DFT results

At the rev-vdW-DF2 level, an ordered monolayer of the thiol C12H23F3S (R-SH → RS* + ½ H2, R = 12,12,12-trifluorododecyl) on adsorbate-free Al(111) surface (Γ = 3.63 molecules nm⁻², 1/cell) shows a number of gauche defects in the chains of 0 per cell, a ⟨N_bonds⟩ (molecule–surface) of 2 per molecule and an average S–Al bond length (molecule–surface) of 2.44 Å. At the r²SCAN level, O-doped BAs (F-43m, 6.25% of As sites substituted, 2.3×10²¹ cm⁻³) (periodic array of neutral dopants, at the undoped r2SCAN lattice, site symmetry mm2) (remark: not checked against measurements) shows a mean nearest-neighbour distance of oxygen of 2.124 Å, a smallest interatomic separation between O and its nearest neighbors (NN) of 1.446 Å, a largest distance from O to a nearest neighbor of 2.803 Å, a displacement of the O atom from its ideal lattice site of 0.69 Å, a total magnetic moment per dopant of 1 Bohr magnetons and an average first-nearest-neighbor (1NN) distance at the host site prior to substitution of 2.072 Å. According to PBEsol on HSE06 geometries, the Va_{N}-Hf_{Al} complex in AlN (aluminum nitride) (charge 0, spin 1, about Cs symmetry, nucleus: Al with 4 N at 1.87 to 1.90 Å, 5.31 Å from the atom with the most spin, mean of 2 alike) has a quadrupole coupling constant C_Q(²⁷Al) of 1.85 MHz and an integrated spin magnetization in the atom's Voronoi volume of 0.010 electrons. According to r2SCAN-D4//ωB97X-D3(BJ), the gas-phase protolysis MgCp2 + HI → MgCpI + CpH (remark: the same calculation in ωB97M-V missed its lab check on activation energies) has a singlet TS enthalpy relative to isolated reactants (T = 298 K) of 16.2 kJ/mol. At the HSE06 (partly with r2SCAN force constants) + T-matrix and Boltzmann transport level, Ce_{Ga} in monoclinic gallium oxide (direction-averaged, octahedral Ga position, defect charge +1, carrier scattering of phonons omitted) (remark: the same calculation in r2SCAN missed its lab check on dopants that give free carriers; the defect's scattering is probably a little low) shows a κ_lat(300 K) at a defect concentration of 1×10¹⁷ cm⁻³ of 16.2 W/m-K, a lattice thermal conductivity at 300 K for a defect concentration of 1 × 10¹⁸ cm⁻³ of 16.1 W/m-K, a 300 K lattice thermal conductivity at a defect density of 1E19 cm-3 of 15.3 W/m-K, a κ_latt(300 K) at a defect concentration of 1×10²⁰ cm⁻³ of 11.9 W/m-K and a lattice part of the thermal conductivity at 300 K with 1 × 10²¹ defects per cm³ of 6.23 W/m-K. At the HSE06 level, Ru on Al's site in alpha-Al2O3 (space group R-3c) (charge -2, spin 1/2, about C1 symmetry, nucleus: Ru with 6 O at 2.10 to 2.30 Å, part of the defect and with the most spin) (remark: this charge is never the stable one) shows an integrated spin magnetization in the atom's Voronoi volume of 0.811 electrons, a net s-electron spin within the atom's projector augmented-wave sphere of 0.005 electrons, a l = 1 component of the spin population in the atom's PAW sphere of 0.001 electrons and a d contribution to the site's PAW-sphere spin magnetisation of 0.784 electrons. According to BEEF-vdW on rev-vdW-DF2 geometries, an ordered monolayer of the phosphonic acid C12H24F3O3P (R-PO(OH)2 → RPO3H* + ½ H2, R = 12,12,12-trifluorododecyl) on bare Co(0001) (remark: this kind of calculation missed its lab check) has a packing density with the lowest energy per molecule among 3.17, 3.81 and 4.76 of 4.76 molecules/nm². At the rev-vdW-DF2 level, the band of the O-H stretch of weakly hydrogen-bonded OH bonded to Si (the higher in wavenumber of 2 such; 2 modes per cell) at the reacting site before the step O-H* + SiMe2(NMe2)2 → O-SiMe(NMe2)2* + CH4 on (101)-oriented alpha-cristobalite SiO2 with 4.9 Q3 Si-OH surface sites per nm² (supercell cross-section 1.6 nm²) (remark: not checked against measurements) shows an IR intensity per cell with the field normal to the surface of 5.5 km/mol. According to r²SCAN, a Ga atom (bonded to 4 O; 2.89 Å from the defect) at an O vacancy holding one H (charge -1; as H on metal; the missing O was bonded to 2 In and 1 Ga; nearest metals In at 1.6 Å, Ga at 1.8 Å, In at 2.5 Å, Ga at 3.1 Å and Ga at 3.3 Å) in amorphous indium gallium oxide with an atomic In:Ga ratio of 1:2 (remark: not checked against measurements; a learned potential made the glass; metals trap two of the electrons, and in HSE06 such forms are almost never as stable as charge +1; without the cell's charged background, about 0.2 eV higher per unit of positive charge; with the core hole its sign may differ) has an initial-state contribution to the Ga 1s binding energy shift from the average over Ga atoms in the defect-free film of 0.03 eV and an initial-state chemical shift of the Ga 1s XPS binding energy from the same atom's defect-free value of -0.21 eV. According to rev-vdW-DF2, the reaction Zr(CH3O)(MeCp)2* → Zr(MeCp)2* + CH3O* on Al-terminated D023-ZrAl3(110) (remark: this method puts whole depositions too far uphill) has a ΔE_rxn (species adsorbed separately) of 0.06 eV. At the r²SCAN level, Sc-doped ZnO (P63mc, 1.39% of Zn sites substituted, 5.9×10²⁰ cm⁻³) (neutral dopants in a periodic supercell, undoped r2SCAN lattice parameters, without SOC) (remark: not checked against measurements) shows a scattering potential of the dopant for conduction electrons (product of cell volume and r.m.s. matrix element, wave vector change 0.40 Å⁻¹, 0.54 eV from the band edge) of 17 eV Å³. At the r2SCAN+rVV10 level, Pca2₁ ZrO2 with an uncompensated oxygen-vacancy concentration of 1.56% of the O sublattice ((001) orientation, +2% equibiaxial strain, Zr32O63 simulation cell, homogeneous P reversal via polar/spacer layer role exchange) (remark: not checked against measurements) shows a ΔE between final and initial polarization states, E_final − E_initial, with dopants kept on their original sites of 9.5 meV per formula unit and a P_s = ΔP/2 along the c axis of 46.3 μC/cm2. According to HSE06, Hg_{Si} in β-silicon nitride (charge -1, spin 1/2, about Cs symmetry, nucleus: N with 2 Si at 1.65 to 1.66 Å and 1 Hg at 2.07 Å, 3.39 Å from the atom with the most spin, mean of 2 alike) has a smallest-magnitude principal value of the ¹⁴N hyperfine tensor of -0.53 MHz, a nitrogen-14 hyperfine interaction tensor eigenvalue with the middle absolute value of -0.80 MHz, a principal ¹⁴N hyperfine coupling constant of largest magnitude of 8.98 MHz and a core-polarization contribution to the ¹⁴N isotropic hyperfine coupling constant of -2.88 MHz. According to DD-RSH-CAM, Mo_{i} in rhombohedral bismuth selenide (remark: this charge state isn't settled) has a minimum Mo–Se interatomic distance in charge state +3 of 2.64 Å. According to HSE06, the Va_{Si}-Va_{C} complex in 4H-silicon carbide (charge-state-specific ground-state geometry) (remark: the spin is unsure; its two charges lie on unlike sites or axes; not checked against measurements) has an ε(0/-1) − E_VBM at ΔV/V = -1.5% (hydrostatic) of 2.016 eV, an ε(0/-1) − E_VBM at ΔV/V = +1.5% (hydrostatic) of 1.978 eV, a (0/-1) charge transition level above the VBM at -2% biaxial strain in the (001) plane of 1.773 eV, a (0/-1) charge transition level above the VBM at +2% biaxial strain in the (001) plane of 1.966 eV, a (0/-1) charge transition level above the VBM at -1% strain under uniaxial stress along [100], most favorable defect orientation of 1.935 eV and a (0/-1) charge transition level above the VBM at +1% strain under uniaxial stress along [100], most favorable defect orientation of 1.955 eV. According to r2SCAN+rVV10, the reaction N (adatom) + Sb (top layer) → N (top layer) + Sb (adatom) (incorporation of an adatom) on clean Sb-terminated Si(001)-(2×1) (periodic surface cell, 2.36 nm²) (remark: includes a rearrangement of the surface) has a d_avg(N–host) for the bonds of top-layer N of 1.88 Å. At the r2SCAN+rVV10 level, a ferroelectric Pca2_1 Hf0.5Zr0.5O2(001) film sandwiched between W(110) electrodes under short-circuit conditions (8 cation planes thick, ordered alloy, bcc W strained to fit the film, abrupt single-domain model, polarization counted from cubic fluorite, with Ru in place of the metal of the electrode's first plane at its top interface, polarized toward the top interface, at the interface that the polarization points toward) (remark: not checked against measurements; an electrode reconstructed) shows a film–electrode spacing, measured from the outermost cations to the first electrode plane of 2.45 Å, a corrugation of the electrode plane nearest the film of 0.25 Å, a σ_Bader (electrode half next to the interface) of -1.43 e/nm², an average Bader charge of the film's outermost O atoms of -1.24 e and a maximum height of the film's O atoms above its outermost cation plane of 0.70 Å. At the PBEsol level, a single manganese adatom at the B-type step edge, with its triangular microfacet, on ruthenium (0001) (remark: the same calculation in r2SCAN+rVV10 missed its lab check on metal adatoms) shows an adsorption energy at the step foot, relative to the free atom (negative = bound) of -4.496 eV. At the r²SCAN level, interstitial H near the interface of Si3N4 on the polar faces of Al0.25Ga0.75N (a-Si3N4 on N-face Al0.25Ga0.75N(000-1), interface 2, 0.1 Å into the Si3N4, q = +1: bonded to 1 N, q = -1: bonded to 1 Si) (remark: one site in one model; shallow levels aren't counted) shows a charge state with the lowest formation energy at every Fermi level in the Al0.25Ga0.75N gap of 1 e. At the r²SCAN level, V_O near the SiO2/Si(001) interface (5.9 Å into the amorphous SiO2 from interface 1, total charge 0, reaction: Si-Si + a free H atom → Si• + H-Si, or a bridge of H) (remark: one path at one site in one model; more than one step, with one saddle converged; r2SCAN's zero-point terms may not suit the hybrids; only H's modes are counted; not checked against measurements) shows a zero-point energy of the transition state minus that of the reactant state, with hydrogen of 0.019 eV, a ZPE correction to the forward barrier (D) of 0.013 eV, a ΔE_ZPE,rev (H) of -0.190 eV, a ZPE correction to the reverse activation energy (D) of -0.134 eV, a zero-point energy contribution to ΔE of reaction, with hydrogen of 0.209 eV and a difference in zero-point energy between products and reactants, with deuterium of 0.148 eV. According to rev-vdW-DF2, the Ti(N(CH3)2)3 adsorbate on Si/Ti-terminated Ti5Si3(0001) (remark: the program warned about an electronic state) has a net adsorbate charge (Bader partitioning of the electron density) of -0.36 e, a ΔΦ_ads at an area of 1.44 nm² per adsorbate of -0.88 eV and a highest harmonic vibrational frequency of the adsorbate of 3038 cm-1. According to DD-PBE0 on HSE06 geometries, Zr on Hf's site next to interstitial Cu in monoclinic HfO2 (space group P21/c) (charge 0, spin 1/2, about C1 symmetry, nucleus: Zr with 7 O at 2.10 to 2.32 Å and 1 Cu at 2.55 Å, part of the defect and with the most spin) (remark: hardly checked against measurements for such a metal; this charge is never the stable one; much of the isotropic part may be the PAW potential's error; the isotropic part is numerically unsure by about 3 MHz; the orbital term is left out, and may be large; the isotropic part lacks core polarization) has a ⁹¹Zr isotropic hyperfine coupling constant of 15.1 MHz. At the PBEsol on HSE06 geometries level, the Mn_{Ga}-B_{Ga} complex in GaN (gallium nitride) (charge 0, spin 2, about C1 symmetry, nucleus: Ga with 4 N at 1.92 to 1.95 Å, 3.2 Å from the atom with the most spin) (remark: the isotropic part lacks core polarization) shows an A_iso(⁶⁹Ga) of 16.8 MHz and a b(⁶⁹Ga) (axial hf term, A∥ = a + 2b) of 1.06 MHz. At the r²SCAN level, an O atom (bonded to 2 Ga and 2 Zn at 1.92 to 2.08 Å) in amorphous gallium zinc oxide with an atomic Ga:Zn ratio of 1:1 (undefected host, quenched structure no. 3) (remark: such values missed their lab check; a learned potential made the glass) shows a C_Q(¹⁷O) of 3.00 MHz and a quadrupole asymmetry parameter η of 0.33.